PBE+D3 gives a neutral tellurium-on-indium antisite defect in InTe (space group P63/mmc, no. 194) (32-atom host supercell, Te-rich regime) (remark: doubtful: it includes the strain energy of another functional's geometry) a formation energy of 0.89 eV. r²SCAN predicts that a neutral vacant oxygen site (3-fold site) in Hf2ZrSnO8 (space group Fmm2, no. 42) (supercell size: 24 atoms, reference: pure elements) (remark: doubtful: a label or description may not fit the structure that was computed) has a formation energy of 3.75 eV. r²SCAN predicts that a neutral vacant silicon site in stishovite (SiO2) (24-atom host supercell, Si-rich regime) has a formation energy of 14.99 eV. MACE-MPA-0 (machine-learned potential) predicts that a neutral Te vacancy (site 8 of 8) in W3MoTe8 (space group Pm) (24-atom cell, from the pure elements) (remark: doubtful: it includes the strain energy of another functional's geometry) has a formation energy of 1.77 eV. PBEsol+D3(BJ) gives a neutral sulfur-on-selenium antisite defect (site 4 of 6) in Ga4Se3S (space group P3m1, no. 156) (supercell size: 48 atoms, reference: pure elements) (remark: doubtful: it includes the strain energy of another functional's geometry) a formation energy of -0.38 eV. GGA-PBE gives a neutral vacant potassium site in K2TaNbO6 (space group P4/mmm, no. 123) (supercell size: 40 atoms, reference: pure elements) a formation energy of 4.05 eV. GGA-PBE predicts that a neutral P vacancy (site 2 of 2) in Ga4P3As (space group P-4m2) (32-atom cell, from the pure elements) (remark: doubtful) has a formation energy of 3.27 eV. GGA-PBE gives a neutral platinum-on-aluminum antisite defect in Pt3Al (space group I4/mcm, no. 140) (32-atom host supercell, Pt-rich regime) a formation energy of 0.92 eV. GGA-PBEsol predicts that a neutral Bi-on-Na antisite in NaBi3 (space group P63/mmc) (24-atom cell, Bi-rich) has a formation energy of 0.71 eV. GGA-PBEsol predicts that a neutral antimony-on-gallium antisite defect in CuPt-ordered InGaSb2 (supercell size: 28 atoms, reference: pure elements) has a formation energy of 1.33 eV. r²SCAN predicts that a neutral O interstitial in rock-salt HfN (space group Fm-3m) (32-atom cell, N-rich) (remark: doubtful: it includes the strain energy of another functional's geometry) has a formation energy of -1.07 eV. PBE+D2 gives a neutral hydrogen interstitial in SnGeO2 (space group P4/nmm, no. 129) (-0.75% biaxial (001) strain, 32-atom supercell, elemental reference states) (remark: doubtful: it includes the strain energy of another functional's geometry) a formation energy of 1.10 eV. GGA-PBEsol gives a neutral vacant lead site in tetragonal PbTiO3 (supercell size: 30 atoms, reference: pure elements) a formation energy of 4.13 eV. BLYP predicts that a neutral vacant sulfur site (site 1 of 2) in a sheet of Zr2S2SeTe (supercell size: 36 atoms, reference: pure elements) (remark: doubtful: it includes the strain energy of another functional's geometry) has a formation energy of 3.27 eV. GGA-PBEsol gives a neutral antimony-on-gallium antisite defect (site 2 of 2) in Al2InGa3Sb6 (space group Cm, no. 8) (supercell size: 36 atoms, reference: pure elements) a formation energy of 1.58 eV. PET-MAD-S 1.6 (machine-learned potential) gives a neutral vacant silicon site (next to 3 Mo, 2 Nb and 9 Si) in Nb2MoSi6 (space group C222, no. 21) (supercell size: 36 atoms, reference: pure elements) a formation energy of 1.40 eV. MACE-MPA-0 (machine-learned potential) gives a neutral vacant silicon site (next to 5 Si and 5 W) in TaW2Si6 (space group C2/m, no. 12) (supercell size: 27 atoms, reference: pure elements) a formation energy of 1.92 eV. TPSS predicts that a neutral vacant silicon site (site 5 of 5) in NbW2GeSi5 (space group Cm, no. 8) (supercell size: 27 atoms, reference: pure elements) (remark: doubtful: it includes the strain energy of another functional's geometry) has a formation energy of 3.36 eV. GGA-PBEsol gives a neutral Si vacancy (next to 3 Mo, 1 Nb, 5 Si and 1 W) in NbWMoSi6 (space group Fmm2) (27-atom cell, from the pure elements) a formation energy of 3.26 eV. PET-OMat-S (machine-learned potential) predicts that a neutral vacant gallium site (site 2 of 4) in Ga2AlN3 (space group P3m1, no. 156) (supercell size: 48 atoms, reference: pure elements) has a formation energy of 6.76 eV. PET-OMat-S (machine-learned potential) predicts that a neutral C-on-N antisite in Nb3CN2 (space group P-6m2) (24-atom cell, from the pure elements) has a formation energy of 1.92 eV. PET-MAD-S 1.6 (machine-learned potential) gives a neutral In-on-Ga antisite (site 2 of 2) in InGa5As6 (space group P31m) (36-atom cell, from the pure elements) a formation energy of 0.33 eV. GGA-PBEsol predicts that a neutral O vacancy (next to 6 Mg) in Mg3CuO4 (space group Pm-3m) (32-atom cell, from the pure elements) has a formation energy of 6.47 eV. GGA-PBEsol predicts that a neutral vacant germanium site in Pt4GeSi (space group C2/m, no. 12) (supercell size: 24 atoms, reference: pure elements) has a formation energy of 2.38 eV. PET-OMat-S (machine-learned potential) predicts that a neutral vacant silicon site (next to 3 Ge and 1 Si) in GeSi3 (space group P3m1, no. 156) (-1.5% biaxial (0001) strain, 36-atom supercell, Si-rich conditions) has a formation energy of 2.60 eV. r2SCAN+rVV10 gives a neutral vacant iodine site in CdI2-type FeI2 (24-atom host supercell, I-rich regime) (remark: doubtful: it includes the strain energy of another functional's geometry) a formation energy of 1.51 eV. GGA-PBEsol gives a neutral arsenic-on-aluminum antisite defect (site 4 of 4) in Ga2Al4PAs5 (space group Cm, no. 8) (supercell size: 36 atoms, reference: pure elements) a formation energy of 2.23 eV. GGA-PBEsol gives a neutral vacant lithium site in LiYS2 (space group R-3m, no. 166) (supercell size: 28 atoms, reference: pure elements) a formation energy of 3.56 eV. MACE-MPA-0 (machine-learned potential) gives a neutral In-on-Ga antisite in a sheet of InGaSe2 (32-atom cell, from the pure elements) a formation energy of 0.16 eV. GGA-PBE predicts that a neutral Li vacancy in LiF (space group I4/mmm) (under +0.5% of biaxial strain in the (001) plane, 32-atom cell, F-rich) has a formation energy of 0.69 eV. SevenNet-0 (machine-learned potential) gives a neutral Cd-on-Zn antisite (site 1 of 3) in MgCd2Zn3O6 (space group Cm) (36-atom cell, from the pure elements) a formation energy of 1.05 eV. MS2 gives a neutral aluminum-on-nickel antisite defect in RuCoNiAl (space group F-43m, no. 216) (supercell size: 32 atoms, reference: pure elements) (remark: doubtful: it includes the strain energy of another functional's geometry) a formation energy of -1.68 eV.